First-principles data

r2SCAN on r2SCAN+rVV10 geometries gives a surface Ir atom (bonded to H and 9 Ir; level with the adsorbate-free surface's top heavy atom; one of 4 alike) beside reacted H2 (split into 2 × H (on Ir)) on bare Ir(111) (coverage 0.98 per nm²) (remark: other products may be lower) a Bader charge of Ir (ground state) of -0.03 e and a Bader charge of Ir (with the core hole, counting its charge) of -0.18 e.